First-principles data

At the SCAN level, Al<sub>C</sub> (site 1 of 2) in trigonal CSi<sub>3</sub> [P3m1] (substitution level 1/8) shows an electronic DOS in a window of about ±0.4 eV centered on the Fermi energy of 0.108 states/eV per atom.
According to optB88-vdW, the (100) face of orthorhombic La<sub>3</sub>Sc intermetallic [Imm2] (9.0-Å-thick slab) has a vacuum work function of 3.02 eV.
According to MACE-MPA-0 (machine-learned potential), a neutral Se vacancy (site 6 of 6) in WMoSe3Te [P3m1] (36-atom cell, from the pure elements) (remark: doubtful: it includes the strain energy of another functional's geometry) has an E<sub>form</sub> of 2.75 eV.
At the DFT (PBE) level, orthorhombic cobalt nickel silicide CoNiSi<sub>4</sub> [Pmmn] shows an electronic DOS in a window of about ±0.4 eV centered on the Fermi energy of 0.203 states/eV per atom.
At the DFT (PBEsol) level, a nanosheet of HfSeTe (+2% in-plane biaxial strain) shows a length of lattice vector a of 3.867 Å and a geometric thickness (center to center of the outermost atoms) of 3.278 Å.
According to r2SCAN+rVV10, rhombohedral ordered PbS<sub>0.5</sub>Se<sub>0.5</sub> [R-3m] (remark: doubtful: it includes the strain energy of another functional's geometry) has a ΔE<sub>f</sub> of -0.71 eV per atom.
According to DFT (PBE), orthorhombic titanium zirconium niobium oxide TiZr<sub>2</sub>NbO<sub>8</sub> [Pmmm] (remark: doubtful: the run may have ended in a false, metastable or unconverged electronic or spin state) has a maximum atom-resolved spin moment of 0.000 μB.
According to DFT (PBE), monoclinic ordered Ge<sub>0.5</sub>SiSn<sub>0.5</sub>C(010) [Cm] (5.2-Å-thick slab) has an electronic DOS in a window of about ±0.2 eV centered on the Fermi energy of 0.408 states/eV per atom.
According to DFT (r2SCAN), Hf<sub>Ti</sub> (site 3 of 3) in tetragonal Ti<sub>5</sub>NbRu<sub>6</sub> intermetallic [I4/mmm] (doped with 10% hafnium) has a length of lattice vector a of 4.379 Å, a c lattice constant of 18.61 Å, an average nearest-neighbor distance at the 8-coordinate dopant site of 2.729 Å and a volume change per atom of 1.226 %.
According to DFT (PBEsol), rhombohedral ordered PbHf<sub>0.5</sub>Ti<sub>0.5</sub>O<sub>3</sub> [R3m] has a reciprocal of the direction-averaged inverse hole effective mass of 0.645 mₑ.
According to DFT (LDA), a nanosheet of Ta<sub>3</sub>Te<sub>4</sub>S<sub>2</sub> (remark: doubtful: it includes the strain energy of another functional's geometry) has a ΔE<sub>f</sub> of -0.54 eV per atom.
According to PET-OMat-S (machine-learned potential), Al4SbAs3 [P-43m] has a shear modulus (VRH average) of 35.80 GPa, a Young's modulus E in the Hill approximation of 90.02 GPa, a highest zone-center phonon frequency of the computed cell of 372.9 cm⁻¹ and a mixing enthalpy with respect to F-43m AlSb and F-43m AlAs of 25.15 meV/atom.
At the DFT (LDA) level, rhombohedral PbSiGe<sub>2</sub>(11-20) [R3m] (8.5-Å-thick slab) (remark: doubtful: it includes the strain energy of another functional's geometry) shows a surface energy per unit area of 0.77 J m-2.
According to HSE06@PBE, a (010)-oriented film of ZrSiN<sub>2</sub>F<sub>2</sub> (roughly 7 angstroms thick, using the ordered phase's crystallographic axes) has a CBM depth below vacuum of 2.66 eV.
At the vdW-DF-cx level, cubic Co(001) [Fm-3m] (8.7-Å-thick slab) (remark: doubtful: it includes the strain energy of another functional's geometry) shows a surface energy per unit area of 3.32 J m-2. When Co (Fm-3m) is measured, the mean surface energy is 2.282 J/m² (high temperature, near melting point).
According to DFT (PBEsol), neutral v<sub>O</sub> (site 1 of 2) in monoclinic Na<sub>2</sub>LiN<sub>3</sub>O<sub>6</sub> [Cm] (pure-element reservoirs, 24-atom supercell) has an E<sub>form</sub> of 2.93 eV.
At the LAK level, B4 MgS(10-10) (10.5-Å-thick slab) shows a CBM depth below vacuum of 2.64 eV.
According to DFT (PBEsol), rocksalt BaO(001) [Fm-3m] (11.2-Å-thick slab) has a CBM depth below vacuum of 1.01 eV. Experiment gives BaO (Fm-3m) an electron affinity of 0.6 eV (approximate, oxide cathode, photoemission and absorption thresholds).
According to hybrid DFT (HSE06), rhombohedral GeSb<sub>2</sub>STe<sub>3</sub> [R3m] (remark: doubtful: the step to a band edge, which was taken from another method's bands, may not hold here) has a calculated smallest valence-to-conduction band gap at the same k-point of 0.231 eV.
According to DFT (LDA), ω-Zr (remark: doubtful) has a Fermi-surface average of v<sub>F</sub> of 2.973 10⁵ m/s.
At the r2SCAN+rVV10 level, monoclinic ordered Sn<sub>0.5</sub>Si<sub>0.25</sub>Ge<sub>0.25</sub>S<sub>2</sub> [C2] (remark: doubtful: it includes the strain energy of another functional's geometry) shows a mixing enthalpy with respect to C2 SiGe<sub>3</sub>S<sub>8</sub> and C2 Sn<sub>3</sub>SiS<sub>8</sub> of -7.029 meV/atom.
At the DFT (r2SCAN) level, trigonal tantalum tungsten carbide TaWC [P3m1] shows an electronic DOS in a window of about ±0.4 eV centered on the Fermi energy of 0.335 states/eV per atom.
According to AM05, monoclinic ordered Ge<sub>1.5</sub>Sn<sub>1.5</sub>N<sub>4</sub> [C2] has a calculated largest energy gap near the Fermi level of 0.568 eV and a calculated energy gap between occupied and unoccupied states of 0.568 eV.
At the DFT (PBE) level, the (100) surface of Cr2PAs [Pmn21] (6.2 Å film) (remark: doubtful: it includes the strain energy of another functional's geometry) shows a surface energy per unit area of 1.83 J m-2.